| compound | case | theory | remark | ¹⁷O A<sub>iso</sub> [MHz] | ¹⁷O dipolar hyperfine coupling T (A∥ = a<sub>iso</sub> + 2T) [MHz] | ¹⁷O quadrupole coupling constant [MHz] | spin density integrated over the atom's Voronoi cell [electrons] |
|---|---|---|---|---|---|---|---|
| m-HfO<sub>2</sub> | indium-for-hafnium substitution adjacent to a nitrogen-for-oxygen substitution (In<sub>Hf</sub>–N<sub>O</sub>), charge -1, spin 1/2, on the O site with 3 Hf at a mean 2.08 Å, about C1 symmetry, nucleus: O with 3 Hf at 2.04 to 2.14 Å, 2.81 Å from the atom with the most spin | DD-PBE0 on HSE06 geometries | this charge is never the stable one | -8.45 | -5.19 | -0.66 | 0.031 |